Q: What does PET-OMat-S (machine-learned potential) give for the point defect Ta$_{\mathrm{W}}^{0}$ in WTaTe$_{4}$ (space group P-6m2) (24-atom supercell, referenced to the pure elements) (remark: doubtful: it includes the strain energy of another functional's geometry)?
A: The ΔE$_{f}$ is -0.92 eV.

Task: estimate the DFT (r2SCAN) result for the point defect V$_{\mathrm{In}}^{0}$ (site 2 of 4) in GaIn$_{4}$As$_{5}$ (space group Cm) (30-atom supercell, referenced to the pure elements) (remark: doubtful).
Answer: ΔE$_{f}$ 3.68 eV